ferroelectric orthorhombic hafnia, defect pair of a substitutional titanium impurity at the hafnium site and a substitutional fluorine impurity at the oxygen site (Ti_Hf–F_O), charge -1, spin 1, on the O site with 3 Hf at a mean 2.10 Å, about C1 symmetry, nucleus: F with 1 Ti at 2.20 Å, 2 Hf at 2.20 to 2.23 Å and 1 O at 2.45 Å, part of the defect, 2.2 Å from the atom with the most spin by r2SCAN on HSE06 geometries (remark: the electron may be partly the host's own; in a test radical the isotropic part was over 25% off the all-electron value) => isotropic ¹⁹F hyperfine coupling a 7.20 MHz, axial ¹⁹F hyperfine coupling b (A∥ = a + 2b) -2.67 MHz
HZO (space group Pc, #7), defect pair of a substitutional lanthanum impurity at the hafnium site and a substitutional fluorine impurity at the oxygen site (La_Hf–F_O), polar orthorhombic phase, Hf and Zr in alternate (001) planes, charge -1, spin 1/2, on the O site with 1 Hf and 2 Zr at a mean 2.11 Å, about C1 symmetry, nucleus: F with 2 Zr at 2.16 to 2.19 Å and 1 La at 2.44 Å, part of the defect, 2.16 Å from the atom with the most spin by PBEsol on HSE06 geometries (remark: in a test radical the isotropic part was over 25% off the all-electron value) => isotropic ¹⁹F hyperfine coupling a -0.57 MHz, axial ¹⁹F hyperfine coupling b (A∥ = a + 2b) 5.91 MHz
4H-SiC (space group P63mc), Al on Si's site next to F on C's site, 4H polytype, charge +1, spin 1/2, on the hexagonal site of Si and the quasi-cubic site of C, about Cs symmetry, nucleus: F with 1 Si at 1.77 Å and 1 Al at 1.95 Å, part of the defect, 2.48 Å from the atom with the most spin by HSE06 hybrid DFT (remark: this charge is never the stable one; in a test radical the isotropic part was over 25% off the all-electron value) => isotropic ¹⁹F hyperfine coupling a 1688 MHz, axial ¹⁹F hyperfine coupling b (A∥ = a + 2b) 66.4 MHz
bixbyite indium(III) oxide (space group Ia3̄, #206), defect pair of a substitutional zinc impurity at the indium site and a substitutional fluorine impurity at the oxygen site (Zn_In–F_O), charge +1, spin 1/2, on the In site with 6 O at a mean 2.19 Å, about C1 symmetry, nucleus: F with 3 In at 2.18 to 2.35 Å, part of the defect, 3.65 Å from the atom with the most spin by PBEsol on HSE06 geometries (remark: in a test radical the isotropic part was over 25% off the all-electron value) => isotropic ¹⁹F hyperfine coupling a -6.34 MHz, axial ¹⁹F hyperfine coupling b (A∥ = a + 2b) -0.37 MHz